Calculated properties

* Cu$_4$Mg$_2$TiSnS$_2$Te$_6$ (Cm, monoclinic): DFT-HSE06 alloy formation enthalpy from the Cm parent compounds Cu$_2$MgSnSTe$_3$ and Cu$_2$MgTiSTe$_3$ 2.485 meV/atom
* Mg2Zn2Al (P4/mbm), (100) surface, 6.6 Å film: DFT-PBEsol E$_{surf}$ 1.06 J m⁻²
* HgZn2SSe2 (Pm), neutral Hg-on-S antisite (next to 3 Hg and 1 Zn), 24-atom cell, from the pure elements: DFT-r2SCAN formation enthalpy 2.42 eV
* Ni2Cu4Al9 (P-3m1), neutral Ni interstitial, 45-atom cell: DFT-HSE06 density of states within about 0.4 eV of the Fermi energy 0.188 states/eV per atom
* Y2ScGa9 (P4/mmm), Lu substituting for Y, 1 in 4: DFT-PBEsol density of states within about 0.4 eV of the Fermi energy 0.373 states/eV per atom
* Hf$_2$IrAl$_3$(10$\bar{1}$0) surface (P6$_3$/mmc, hexagonal), 4.5 Å film: DFT-PBEsol computed band gap 0.00 eV
* LaYRu$_2$Zn (Cm, monoclinic), point defect Hf$_{\mathrm{Y}}$, 1 in 6: DFT-PBEsol density of states within about 0.4 eV of the Fermi energy 0.777 states/eV per atom
* AlMgZnSbO$_6$ (R3, rhombohedral): DFT-PBEsol E$_f$ -2.19 eV atom⁻¹
* Mg$_2$CdN$_2$(110) surface (I4/mmm, tetragonal), 4.4 Å film: DFT (LDA) computed band gap 0.52 eV
* Y$_3$CoTe(110) surface (P2$_1$/m, monoclinic), 6.9 Å film: DFT-r2SCAN WF 3.13 eV
* KNaSn$_2$Cl$_6$ (R3, rhombohedral), neutral point defect Vac$_{\mathrm{Sn}}$ (3-fold site), 30-atom cell: r2SCAN+D3(BJ)-ATM (remark: doubtful) computed largest energy gap near the Fermi level 1.945 eV
* SnGeSSe$_3$ (P2$_1$/m, monoclinic), free-standing 2D crystal, 2 layers: HSE12s VBM depth below vacuum 6.40 eV
* HfPd$_3$Ga$_2$ (P$\bar{3}$m1, trigonal), point defect Li$_{\mathrm{Pd}}$ (next to 7 Ga, 1 Hf and 6 Pd), 1 in 18: r2SCAN+SOC (remark: doubtful: it includes the strain energy of another functional's geometry) substitution energy E$_{sub}$ 0.39 eV
* TaV$_2$N(001) surface (C2/m, monoclinic), 8.4 Å film: DFT-PBEsol magnetization M 0.26 μB/atom
* TiSi3C4 (Amm2), Nb substituting for Ti, 1 in 6: DFT-r2SCAN substitution energy E$_{sub}$ 1.77 eV
* Co$_2$GeSi (R3, rhombohedral), point defect Zn$_{\mathrm{Ge}}$ (site 2 of 2), 1 in 8: r2SCAN+rVV10 (remark: doubtful: the moment doesn't fit the electron count, so bands are partly filled on this k-mesh) total spin magnetic moment of the cell 3.859 μ_B, largest local magnetic moment (spin contribution) 0.842 μ_B
* Mg2Si2P3As (C2), Sb substituting for As, 1 in 8: DFT (LDA) (remark: doubtful: it includes the strain energy of another functional's geometry) substitution energy E$_{sub}$ 0.79 eV
* La$_3$Al$_5$SnO$_{14}$ (P321, trigonal): MACE-MPA-0 (machine-learned potential) c$_{44}$ 48.99 GPa, largest normal-mode wavenumber at the simulation cell's Brillouin-zone center 810.7 cm^-1, VRH Poisson's ratio 0.345, v$_L$ (polycrystal) 6.178 km/s, speed of sound (shear waves, polycrystal) 3.003 km/s, θ$_D$^el 427.2 K
* Ca$_2$N (R$\bar{3}$m, rhombohedral): SCAN+rVV10 density of states within about 0.4 eV of the Fermi energy 0.280 states/eV per atom
* HfPt$_3$Pd$_4$ (Immm, orthorhombic): BEEF-vdW (remark: doubtful: it includes the strain energy of another functional's geometry) E$_f$ -0.53 eV atom⁻¹
* Ca$_3$HfTi$_2$Ir$_3$Ga$_3$ (Imm2, orthorhombic): TM (remark: doubtful: it includes the strain energy of another functional's geometry) alloy formation enthalpy from the F$\bar{4}$3m parent compounds CaTiIrGa and CaHfIrGa -0.459 meV/atom
* TiAl (I41/amd): OFR2 density of states within about 0.2 eV of the Fermi energy 0.544 states/eV per atom, mean Fermi speed 2.828 10⁵ m/s
* Ge$_5$Si$_2$ (Cm, monoclinic), point defect P$_{\mathrm{Si}}$ (site 3 of 4), 1 in 12: DFT-PBEsol substitution energy E$_{sub}$ 0.44 eV
* HfMnPd$_{14}$ (P4/mmm, tetragonal), neutral point defect Vac$_{\mathrm{Pd}}$ (site 2 of 5), 32-atom cell, from the pure elements: SOGGA (remark: doubtful: it includes the strain energy of another functional's geometry) formation enthalpy 1.52 eV
* CaF$_2$(311) surface (Fm$\bar{3}$m, cubic), 16.3 Å film: DFT-HSE06 electron affinity χ 1.20 eV
* Zr$_3$SnO$_8$ (P$\bar{4}$3m, cubic), point defect Bi$_{\mathrm{Sn}}$, 1 in 4: DFT-r2SCAN cell parameter a 5.146 angstrom, ⟨d$_{NN}$⟩ (dopant site, 4-fold coordination) 2.110 angstrom, change in average atomic volume 1.018 %
* PdCo$_3$SiGe$_3$(010) surface (Cm, monoclinic), 8.9 Å film: HSE12s density of states within about 0.2 eV of the Fermi energy 0.229 states/eV per atom
* Ti$_3$Au$_3$Zn$_3$AlGa$_2$ (P$\bar{1}$, triclinic): DFT-r2SCAN mean atomic volume 15.6 Å3/atom
* RuCu$_3$Zn$_4$ (P4/mmm, tetragonal), neutral point defect Vac$_{\mathrm{Ru}}$, 32-atom cell: DFT-HSE06 density of states within about 0.4 eV of the Fermi energy 0.279 states/eV per atom
* MgLaCu$_2$(10$\bar{1}$0) surface (P6$_3$/mmc, hexagonal), 11.9 Å film: TASK WF 2.39 eV
* Ti$_5$Cu$_3$ (Im$\bar{3}$m, cubic): mBEEF mean atomic volume 14.7 Å3/atom
* Cs$_2$TeOF$_4$ (Cmcm, orthorhombic), neutral point defect Vac$_{\mathrm{Cs}}$ (12-fold site), 32-atom cell: DFT-r2SCAN total spin magnetic moment of the cell 1 μ_B, largest local magnetic moment (spin contribution) 0.127 μ_B